Cu$_2$InAlSeS$_3$ (P1) | r²SCAN + spin-orbit coupling (remark: The undoped crystal's own electrons and holes change the coefficient by 10 μV/K or more up to 10¹⁸ per cm³ at 900 K, and the second set's often at heavier doping and lower temperature too. Those values hang on the gap, and on giving electrons and holes the same relaxation time. r2SCAN usually makes a gap too narrow. HSE06 gives these bands a gap of 1.87 eV) | undoped electrical conductivity over relaxation time along the best-conducting direction at 600 K 0.00033 ×10¹⁸ per Ω m s | undoped electrical conductivity over relaxation time along the best-conducting direction at 900 K 0.017 ×10¹⁸ per Ω m s | undoped σ/τ along the second-best conducting axis at 600 K 0.00030 ×10¹⁸ per Ω m s | undoped σ/τ along the second-best conducting axis at 900 K 0.017 ×10¹⁸ per Ω m s | smallest eigenvalue of the σ/τ tensor at zero doping and 600 K 0.00027 ×10¹⁸ per Ω m s | smallest eigenvalue of the σ/τ tensor at zero doping and 900 K 0.015 ×10¹⁸ per Ω m s
Rb$_2$Te$_2$ (Pbam) | r²SCAN+rVV10 | averaged Rb self-IFC 28 N/m | averaged Te self-IFC 60 N/m
Ag3Ni2O4 (P63/mmc) | r²SCAN | net magnetization 0.22 T | spin polarisation at the Fermi level 90 %
Ba$_3$SmInS$_6$ (R$\bar{3}$c) | r²SCAN+rVV10 | heat of formation -2.1 eV per atom
Co$_2$B$_2$O$_5$ (P$\bar{1}$) | r²SCAN+U | shortest B–O distance 1.34 Å | shortest Co–O distance 2.00 Å
NbS (P$\bar{6}$m2), Nb 3d5/2 | HSE | Fermi-level-referenced binding energy (BE) 202.64 eV
Cu3NbSeS3 (R3m), holes | r²SCAN + spin-orbit coupling | maximum power factor per unit relaxation time (PF/τ) for Seebeck magnitudes ≥ 100 μV/K at room temperature 14 ×10¹⁰ W/(m K² s)
stannite Cu$_2$CdSnSe$_4$ (I$\bar{4}$2m) | r²SCAN | average linear TEC at T = 100 K 5.5 ×10⁻⁶ K⁻¹ | average linear TEC at T = 200 K 8.5 ×10⁻⁶ K⁻¹ | average linear TEC at room temperature 9.3 ×10⁻⁶ K⁻¹ | average linear TEC at T = 400 K 9.6 ×10⁻⁶ K⁻¹ | average linear TEC at T = 500 K 9.7 ×10⁻⁶ K⁻¹ | average linear TEC at T = 700 K 9.9 ×10⁻⁶ K⁻¹
Rb$_2$LiVCl$_6$ (C2/m) | r²SCAN+U | vibrational Helmholtz free energy at 50 K 27 meV per atom | vibrational Helmholtz free energy at 100 K 21 meV per atom | vibrational Helmholtz free energy at 200 K -3 meV per atom | vibrational Helmholtz free energy at 298 K -39 meV per atom | vibrational Helmholtz free energy at 600 K -190 meV per atom | vibrational Helmholtz free energy at 1000 K -449 meV per atom
Pr3WO6Cl3 (P63/m) | r²SCAN (remark: without LO-TO splitting) | highest optical phonon frequency at Γ 781 cm-1
YInGeS4 (P21) | r²SCAN+rVV10 and r²SCAN (remark: signs depend on the cell's orientation) | piezoelectric stress coefficient e$_{14}$ 0.14 C m⁻² | piezoelectric stress coefficient e$_{16}$ 0.12 C m⁻² | piezoelectric stress coefficient e$_{21}$ -0.18 C m⁻² | piezoelectric stress coefficient e$_{22}$ -0.67 C m⁻² | piezoelectric stress coefficient e$_{23}$ -0.26 C m⁻² | piezoelectric stress coefficient e$_{25}$ 0.15 C m⁻²
BaMoSbO$_6$ (P312), at 300 K | r²SCAN+U | lattice thermal conductivity κ$_L$ 3.3 W/(m K) | κ$_L$ (isotopically pure) 3.3 W/(m K) | lattice contribution to the thermal conductivity with 100 nm grains 2.6 W/(m K) | lattice contribution to the thermal diffusivity 1.6 mm²/s | isochoric volumetric heat capacity 2.02 MJ/(m³ K) | heat-capacity-weighted relative anharmonic linewidth (% of phonon frequency) 2.6